First-principles data

| crystal | symmetry | system | theory | remark | result |
|---|---|---|---|---|---|
| Al2NP | P3m1 | +1% biaxial strain in the (0001) plane, other dimensions held | PET-OMAD-S (machine-learned potential) | - | energy relative to the unstrained structure 2.274 meV/atom; direction-averaged in-plane stress σip (positive for tension) 2.381 GPa |
| L12 NiPt3 | #221 | +4.5% shear strain between [110] and [001] | r²SCAN+rVV10 | doubtful: the cells may be in different spin or electronic states, so their differences needn't come from the stated change | energy relative to the unstrained structure 2.004 meV/atom |
| RhZnScO4 | #74 | -0.75% biaxial strain in the (100) plane | r²SCAN | - | energy relative to the unstrained structure 1.030 meV/atom; direction-averaged in-plane stress σip (positive for tension) -1.945 GPa |
| GaAgGeSe4 | #82 | -1.2% uniaxial strain along [100] | GGA-PBEsol | - | energy relative to the unstrained structure 0.364 meV/atom; applied uniaxial stress (σ > 0 for tension) -0.397 GPa |
| aluminum nitride (AlN) | - | -2.4% biaxial strain in the (11-20) plane, other dimensions held | LDA | - | energy relative to the unstrained structure 18.73 meV/atom; direction-averaged in-plane stress σip (positive for tension) -12.82 GPa |
| TiGeO4 | #119 | -2.4% biaxial strain in the (110) plane | optB88-vdW | - | energy relative to the unstrained structure 9.988 meV/atom; direction-averaged in-plane stress σip (positive for tension) -5.905 GPa |
| Cd4MgSe5 | #160 | -2.4% biaxial strain in the (0001) plane | r²SCAN+D3(BJ)-ATM | - | energy relative to the unstrained structure 8.874 meV/atom; direction-averaged in-plane stress σip (positive for tension) -2.141 GPa |
| indium antimonide-IV | #63 | -1.2% uniaxial strain along [001] | MACE-MPA-0 (machine-learned potential) | doubtful: it relaxed to a cell whose proportions differ from the given one's by over 8% | energy relative to the unstrained structure 0.339 meV/atom; applied uniaxial stress (σ > 0 for tension) -0.317 GPa |
| magnesium indium selenide (MgIn2Se4) | #121 | +0.8% biaxial strain in the (110) plane | r²SCAN | - | energy relative to the unstrained structure 0.802 meV/atom; direction-averaged in-plane stress σip (positive for tension) 0.554 GPa |
| PbSnMg2S2Se2 | #8 | -1% uniaxial strain along [001] | GGA-PBEsol | - | energy relative to the unstrained structure 0.334 meV/atom; applied uniaxial stress (σ > 0 for tension) -0.476 GPa |
| NaCuHgSnSe4 | I-4 | +2.4% biaxial strain in the (110) plane | GGA-PBEsol | - | energy relative to the unstrained structure 7.120 meV/atom; direction-averaged in-plane stress σip (positive for tension) 1.767 GPa |
| zincblende indium nitride | - | +1.6% biaxial strain in the (001) plane, other dimensions held | GFN1-xTB (tight binding) | - | energy relative to the unstrained structure 4.216 meV/atom; direction-averaged in-plane stress σip (positive for tension) 2.542 GPa |